| Compound | Case | Functional | Remark | abs. IP polar displacement, cations vs. anions, film center [Å] | Magnitude of the out-of-plane cation–anion polar displacement at the film center [Å] |
|---|---|---|---|---|---|
| Pbcn TiO2 (100) slab model (α-PbO2 prototype, 6 cation layers, no substrate) | indices defined for lattice constants 4.5, 5.5, 4.9 Å, nothing adsorbed | r2SCAN+rVV10 | not checked against measurements | 0.023 | 0.000 |
| a free-standing (100) film of 8 cation layers cut from tetragonal (P42/nmc) Hf0.5Zr0.5O2 | indexed on a 3.6 × 3.6 × 5.2 Å cell, Hf and Zr in alternate planes, with 3 × (O replaced by 2 F) on each face per 37 Å² cell | r2SCAN+rVV10 | not checked against measurements; it may have no barrier to the lower form; only metastable | 0.059 | 0.033 |
| free-standing (100) slab of tetragonal (P42/nmc) HfO2 with 8 cation layers | indices w.r.t. 3.6×3.6×5.2 Å cell, O swapped for 2 F on both sides, 1× per side per 37 Å² | r2SCAN+rVV10 | not checked against measurements; it may have no barrier to the lower form; only metastable | 0.043 | 0.005 |
| a free-standing (001) film of 3 cation layers cut from β (C2/m) Ga2O3 | indexed on a 12.2 × 3.0 × 5.8 Å cell, bare | r2SCAN+rVV10 | not checked against measurements; it may have no barrier to the lower form; only metastable | 0.008 | 0.023 |